Computed values

Formula	Space group	Case	Theory	Remark	Result
Ir atom dissolved interstitially in amorphous SrTiO3	-	q = +2, EF = Eg/2 above the VBM, average of the lowest-energy sites of all cells	PBEsol on r2SCAN geometries	not checked against measurements; a learned potential made the glass	solution energy (against bulk Ir) 2.50 eV; solution energy (against a free Ir atom) -5.87 eV
cyclo-CCHCH(O)CHCH adsorbed on Ir(100)	-	-	RPBE//rev-vdW-DF2	the same calculation in rev-vdW-DF2 missed its lab check	formation energy (against H2O(g), CH4(g) and H2(g)) 7.18 eV
beta-gallium(III) oxide	-	Sr substituting for Ga (Sr_Ga), charge +1, spin 1, on the Ga site with 6 O at a mean 2.00 Å, about Cs symmetry, nucleus: Ga with 6 O at 1.92 to 2.07 Å, 3.24 Å from the atom with the most spin, mean of 2 alike	DD-PBE0 on HSE06 geometries	a lower, rearranged state exists	quadrupole coupling eQVzz/h of ⁶⁹Ga 9.66 MHz; net spin on the atom (in its Voronoi cell) -0.003 electrons
InMe3 adsorbed on fluorinated α-Al2O3(0001), with 5.1 terminal F and 5.1 bridging F per nm²	-	molecular adsorption, coverage 0.73 nm⁻²	r2SCAN+rVV10	not checked against measurements; partly dissociated, with a bond stretched by over 18%; at best metastable, as a reacted form is lower in r2SCAN+rVV10; a bond of the surface opens	adsorption energy (negative if bound) -1.48 eV
rhombohedral LAO	R-3c	N substituting for O complexed with Mg substituting for Al (N_O–Mg_Al), most stable geometry for each charge state	r2SCAN meta-GGA	rough, as the host's stress is far from linear; the supercell may bias an open shell's anisotropy; not checked against measurements	lowest principal value of the elastic dipole (positive if it expands the crystal) (charge +3, Fermi level at the valence band top) 8.3 eV; middle principal value of the elastic dipole (positive if it expands the crystal) (charge +3, Fermi level at the valence band top) 22.8 eV; highest principal value of the elastic dipole (positive if it expands the crystal) (charge +3, Fermi level at the valence band top) 37.7 eV
zinc-blende gallium(III) phosphide	-	S substituting for P complexed with S substituting for P (S_P–S_P), charge +1, spin 1/2, about C2v symmetry, nucleus: P with 4 Ga at 2.35 to 2.39 Å, 2.39 Å from the atom with the most spin, mean of 2 alike	PBEsol on HSE06 geometries	this charge is never the stable one; the isotropic part lacks core polarization; in a test radical the isotropic part was over 25% off the all-electron value	isotropic ³¹P hyperfine coupling a 92.7 MHz; axial ³¹P hyperfine coupling b (A∥ = a + 2b) 15.2 MHz
NbAl3	I4/mmm	interstitial Cl, under 1 bar each of HCl and H2, if no compound forms	r2SCAN+rVV10 on rescaled r2SCAN geometries	not checked against measurements	log10 of the solubility in Cl atoms per host atom (100 °C) -85.9; log10 of the solubility in Cl atoms per host atom (400 °C) -49.6; log10 of the solubility in Cl atoms per host atom (800 °C) -32.7
MgF2(110)	-	reaction Mg* + F* + H2O(g) → Mg(OH)* + HF(g) at a top Mg atom (originally bonded to 5 F), lateral cell area of 1.58 nm²	r2SCAN+rVV10	not checked against measurements	reaction energy of the ligand's uptake 0.58 eV
β-Si3N4(10-10) covered with NH2 (4.5 nm⁻²) and NH (4.5 nm⁻²)	-	band of the symmetric N-C stretch of CH3 bonded to N (3 modes per cell) at the reacting site after the step N-H* + Hf(NMe2)4 → N-Hf(NMe2)3* + HNMe2, lateral cell size 1.3 nm²	rev-vdW-DF2	such values missed their lab check in r2SCAN+rVV10; the product may have lower forms	harmonic wavenumber (intensity-weighted mean) 948 cm-1
isolated Pd adatom on the clean (010) surface of NiSi (space group Pnma, shortest axis b)	-	-	rev-vdW-DF2	the same calculation in r2SCAN+rVV10 missed its lab check on barriers; probably depends on the cell's size; the thin slab distorts; the surface is metastable, as it has a lower form	hopping diffusion barrier in the easiest direction 0.499 eV
low-cristobalite SiO2(101) (single-silanol coverage: 4.9 nm⁻²)	-	band of the Si-O stretch of OH bonded to Si and Y (one mode per cell) at the reacting site after the step Y-O-H* + HfCl4 → Y-O-HfCl3* + HCl (earlier: YCp3 binds at O-H and loses Cp as CpH, then H2O replaces the grafted group's Cp with OH, releasing CpH (twice)), lateral cell size 1.6 nm²	rev-vdW-DF2	not checked against measurements; one OH had gained or lost an atom beforehand, which the equation doesn't show; the product may have lower forms	infrared intensity (per cell, field normal to the surface) 20 km/mol
GaF3(01-12) at its fivefold site	-	ligand transfer F* + SiCl4 → Cl* + SiFCl3, which hands Cl to a top Ga atom (originally bonded to 5 F; already with 1 Cl in place of as many F), 2.01 nm² cell	r2SCAN+rVV10	other bonds change too; the ligand ends on another atom	zero-point correction to the reaction energy (from the separated reactants to the separated products) 0.01 eV
amorphous ternary oxide containing gallium and zinc in a mole ratio of 1 to 2	-	Ga atom (bonded to 4 O; 3.12 Å from the defect) at an O vacancy holding two H (charge 0; as two H on metals; the missing O was bonded to 1 Ga and 3 Zn; nearest metals Ga at 1.7 Å, Zn at 2.2 Å, Zn at 2.4 Å, Zn at 2.5 Å and Zn at 3.3 Å)	r2SCAN meta-GGA	such values missed their lab check; a learned potential made the glass; includes a lasting rearrangement of the glass	quadrupole coupling C_Q of ⁷¹Ga -11.8 MHz; field-gradient asymmetry η 0.51
Re adatom on a free-standing 1T-ZrS2 monolayer with a nearest-neighbour S divacancy across the layer, one vacancy in the top and one in the bottom face	-	-	rev-vdW-DF2 on r2SCAN+rVV10 geometries	not checked against measurements; the empty opening is metastable	barrier to pass through the sheet from where it lands 1.11 eV
Mo3Al	Pm-3n	Ni migration by the vacancy mechanism, on Mo's site, paired with a vacancy of Mo	PBEsol on r2SCAN geometries	the same calculation in r2SCAN missed its lab check; an upper bound	activation energy of diffusion at a fixed vacancy concentration 2.39 eV
rhombohedral Bi2Te3	R-3m	Ni on Bi's site	r2SCAN+rVV10 with HSE06 band edges	spin-orbit coupling matters here, and is left out; less sure for a partly filled d or f shell; a charge may not be stable; this method missed its lab check	transition level above valence band (+1/0) 0.04 eV; transition level below conduction band (+1/0) 0.80 eV; transition level above valence band (0/-1) 0.11 eV; transition level below conduction band (0/-1) 0.73 eV
orthorhombic Hf0.5Zr0.5O2(100) on amorphous SiO2	-	O atom (bonded to 1 Si at 1.58 Å and 1 Hf at 2.06 Å with an angle of 99°; 6.6 Å from the defect's centre; 0.6 Å into the amorphous SiO2 from the interface) at an O vacancy with added H (charge +1; 0.4 Å into the orthorhombic Hf0.5Zr0.5O2 from the interface) in a stack	HSE06 ΔSCF	atoms' shifts narrowly missed their lab check; one small model of the interface; the alloy is an ordered stand-in; includes a wider rearrangement of the stack; includes this model's interface dipole	core-level O 1s binding-energy shift (relative to the mean line inside the orthorhombic Hf0.5Zr0.5O2 without the defect) -0.07 eV
orthorhombic antipolar polymorph of ZrO2 with Pbca symmetry	-	lattice-matched to the polar phase's (011) plane under -1% biaxial strain, in its own preferred orientation by energy	DFT-LDA	not checked against measurements	energy relative to the polar Pca21 film -14.9 meV per formula unit
zircon (ZrSiO4)	-	Ru interstitial (Ru_i)	r2SCAN with HSE06 band edges	a lower state may be missing; the carriers may be the host's own; a charge may not be stable	highest stable charge 5 e
GeS2 with an amorphous structure	-	one CO2 molecule, bottleneck geometry for a single cell: centre to nearest atom of the empty glass 2.52 Å, shortest guest–glass separation O···S 2.88 Å	r2SCAN on r2SCAN+rVV10 geometries	not checked against measurements; a learned potential made the glass; the barrier is only a lower bound for its path	barrier to permeation (highest point of the easiest path through the glass, relative to the free gas) 0.69 eV; barrier to diffusion (highest point of the easiest path through the glass, relative to the lowest site) 0.81 eV
cuprite copper(I) oxide	-	H interstitial (H_i), charge +1, Cs symmetry, local vibrational mode: the 5th highest of 6 found about its light atoms, mostly of atoms other than the defect's H, in a phonon gap	r2SCAN meta-GGA	the structure may be metastable in r2SCAN	share of the mode's kinetic energy (on an O 0.98 Å from the defect's H) 0.63; share of the mode's kinetic energy (on a nearby O, the highest in share of 3 such) 0.11; share of the mode's kinetic energy (on a nearby O, the 2nd highest in share of 3 such) 0.05; share of the mode's kinetic energy (on the defect's H) 0.05; share of the mode's kinetic energy (on a nearby O, the 3rd highest in share of 3 such) 0.03
zinc-blende cadmium telluride	-	Pd substituting for Cd (Pd_Cd), spin magnetic moments of 3 and 2 μB in charge states +1 and 0, respectively	r2SCAN meta-GGA	such values missed their lab check	relaxation energy (charge +1, from the geometry of charge 0) 0.15 eV; Huang Rhys factor (charge +1, from the geometry of charge 0) 19; effective phonon energy (charge +1, along the +1/0 configuration coordinate) 6 meV; relaxation energy (charge 0, from the geometry of charge +1) 0.17 eV; Huang Rhys factor (charge 0, from the geometry of charge +1) 21; effective phonon energy (charge 0, along the +1/0 configuration coordinate) 7 meV
rock-salt magnesia	-	H interstitial complexed with Na substituting for Mg (H_i–Na_Mg), charge -1, spin 1/2, about C3v symmetry, nucleus: H with 1 Na at 1.84 Å, 3 Mg at 1.86 Å and 4 O at 1.95 to 2.00 Å, part of the defect and with the most spin	HSE06 hybrid DFT	this charge is never the stable one	isotropic ¹H hyperfine coupling a 1246 MHz; axial ¹H hyperfine coupling b (A∥ = a + 2b) -0.21 MHz; net spin on the atom (in its Voronoi cell) 0.536 electrons; net s spin on the atom (in its PAW sphere) 0.320 electrons; net p spin on the atom (in its PAW sphere) 0.001 electrons
cobalt aluminide (CoAl)	Pm-3m	vacancies created by randomly removing Al atoms, 6.1 per 100 lattice sites, i.e. 12% of the Al sublattice, ferromagnetic initialization, static lattice, directionally averaged, two-current model	PBEsol + Kubo-Greenwood	spin mixing could raise it; not fully relaxed	residual resistivity 50.5 μΩ cm; residual resistivity per defect concentration 8.2 μΩ cm per % of sites